Calculated properties

| formula | symmetry | case | theory | remark | result | expt. |
|---|---|---|---|---|---|---|
| Al₂NP | P3m1, #156 | +1% biaxial strain parallel to (0001), zero out-of-plane strain | DFT-PBEsol | - | min. optical phonon freq. at Γ (imag. as negative) 147.6 1/cm | - |
| ordered MgS₀.₈Te₀.₂ | I4̄m2, #119 | - | PET-OMat-S (machine-learned potential) | - | min. optical phonon freq. at Γ (imag. as negative) 49.77 1/cm | - |
| WSeTe | P3̄m1, #164 | (0001) biaxial strain, ε = +2% | rev-vdW-DF2 | - | min. optical phonon freq. at Γ (imag. as negative) 22.09 1/cm | - |
| B1 indium mononitride | - | -0.8% strain applied along the [001] axis | DFT-PBE | - | min. optical phonon freq. at Γ (imag. as negative) 239.1 1/cm | - |
| hexagonal lanthanum(III) oxide | - | (0001) biaxial strain, ε = -1% | DFT-PBEsol | - | min. optical phonon freq. at Γ (imag. as negative) 103.9 1/cm; one-third of the trace of the high-frequency dielectric tensor 4.860 | unstrained La2O3 (P-3m1): electronic permittivity 4 (from refractive index squared) |
| Na3SbS4 | I-43m | +1% uniaxial strain along [111] | DFT-PBEsol | - | min. optical phonon freq. at Γ (imag. as negative) 61.89 1/cm; one-third of the trace of the high-frequency dielectric tensor 5.074; directionally averaged long-wavelength refractive index 2.252 | - |
| rhombohedral molybdenum(IV) sulfide | - | +3.6% strain applied along the [112̄0] axis | GFN1-xTB (tight binding) | doubtful: it relaxed to a cell whose proportions differ from the given one's by over 8% | min. optical phonon freq. at Γ (imag. as negative) 228.1 1/cm | - |
| Na₂TeO | P31m, #157 | - | SevenNet-0 (machine-learned potential) | doubtful: it relaxed to a cell whose proportions differ from the given one's by over 8% | min. optical phonon freq. at Γ (imag. as negative) -33.57 1/cm | - |
| Bi₂CdS₄ | I4̄2d, #122 | - | PET-OMAD-S (machine-learned potential) | - | min. optical phonon freq. at Γ (imag. as negative) 25.68 1/cm | - |
| TaNbC | P3̄m1, #164 | (112̄0) biaxial strain, ε = -1.5% | PET-OMat-S (machine-learned potential) | - | min. optical phonon freq. at Γ (imag. as negative) 58.16 1/cm | - |
| Pb2TiTaO6 | P4/mmm | - | MACE-MPA-0 (machine-learned potential) | - | min. optical phonon freq. at Γ (imag. as negative) -36.24 1/cm | - |
| AgNi | P3m1, #156 | - | MACE-MPA-0 (machine-learned potential) | - | min. optical phonon freq. at Γ (imag. as negative) 48.85 1/cm | - |
| InGa₂As₃ | P3m1, #156 | - | PET-MAD-S 1.6+D3(BJ) (machine-learned potential) | - | min. optical phonon freq. at Γ (imag. as negative) 45.43 1/cm | - |
| TiIrGe₂ | Pmn2₁, #31 | - | PET-OMat-S (machine-learned potential) | - | min. optical phonon freq. at Γ (imag. as negative) 67.85 1/cm | - |
| B4 magnesium monoxide | - | - | DFT-PBEsol | - | min. optical phonon freq. at Γ (imag. as negative) 191.8 1/cm; one-third of the trace of the high-frequency dielectric tensor 3.010 | MgO (Fm-3m): electronic permittivity 2.95 (square of refractive index) |
| Mn2SeTe | P3m1 | - | PET-OMat-S (machine-learned potential) | not the ground state | min. optical phonon freq. at Γ (imag. as negative) 41.60 1/cm | - |
| Pt₆SiGe₂ | P6̄, #174 | - | PET-OMat-S (machine-learned potential) | - | min. optical phonon freq. at Γ (imag. as negative) -51.81 1/cm | - |
| Ba2ZrTiO6 | P4/mmm | +0.5% biaxial strain in the (100) plane | rigid-ion Morse (force field) | - | min. optical phonon freq. at Γ (imag. as negative) 102.8 1/cm | - |
| HgZnS2 | P3m1 | - | Stillinger-Weber (force field) | - | min. optical phonon freq. at Γ (imag. as negative) 74.56 1/cm | - |
| K₂Ni₃SbO₈ | R3̄m, #166 | - | CHGNet 0.3.0 (machine-learned potential) | - | min. optical phonon freq. at Γ (imag. as negative) -186.5 1/cm | - |
| TiSn₃S₄Te₄ | C2/m, #12 | - | MACE-MPA-0 (machine-learned potential) | - | min. optical phonon freq. at Γ (imag. as negative) 18.29 1/cm | - |
| ordered Ba₀.₅Sr₀.₅SnSe₃ | Imm2, #44 | - | MACE-MPA-0 (machine-learned potential) | - | min. optical phonon freq. at Γ (imag. as negative) -46.25 1/cm | - |
| Co₃PtSi₄ | R3, #146 | - | GFN1-xTB (tight binding) | - | min. optical phonon freq. at Γ (imag. as negative) 92.85 1/cm | - |
| ordered NiGa₀.₅Al₀.₅ | Fm3̄m, #225 | - | PET-OMat-S (machine-learned potential) | - | min. optical phonon freq. at Γ (imag. as negative) 151.6 1/cm | - |
| MgGeNP | P3m1, #156 | +2% strain applied along the [112̄0] axis | DFT-PBEsol | - | min. optical phonon freq. at Γ (imag. as negative) 135.0 1/cm; one-third of the trace of the high-frequency dielectric tensor 8.091; directionally averaged long-wavelength refractive index 2.845 | - |
| MoAg | Cmmm, #65 | +2.4% axial strain along [100] at fixed cross-section | DFT-PBEsol | - | min. optical phonon freq. at Γ (imag. as negative) 88.14 1/cm | - |
| Al₃PAsSb | P3m1, #156 | shear strain of +1.5% between the [0001] and [112̄0] directions | DFT-r2SCAN | - | min. optical phonon freq. at Γ (imag. as negative) 58.54 1/cm | - |
| C₇Sn | Cm, #8 | - | DFT-PBEsol | - | min. optical phonon freq. at Γ (imag. as negative) 65.09 1/cm | - |
| W5Mo3 | P2 | - | EAM (force field) | - | min. optical phonon freq. at Γ (imag. as negative) 96.51 1/cm | - |
| ordered Cd₀.₅Mg₀.₅Te | P3m1, #156 | - | PBEsol+D3 | - | min. optical phonon freq. at Γ (imag. as negative) 29.88 1/cm | - |
| SnPtS₃Se | P3m1, #156 | - | PBE+D3(BJ) | - | min. optical phonon freq. at Γ (imag. as negative) 27.07 1/cm | - |
| aluminum trifluoride (AlF₃) | Pm3̄m, #221 | (111) biaxial strain, ε = +1.5% | DFT-PBEsol | - | min. optical phonon freq. at Γ (imag. as negative) 208.7 1/cm; one-third of the trace of the high-frequency dielectric tensor 1.915; directionally averaged long-wavelength refractive index 1.384; birefringence (ne − no) -0.006 | unstrained AlF3 (R-3c): refractive index 1.38 (average index) |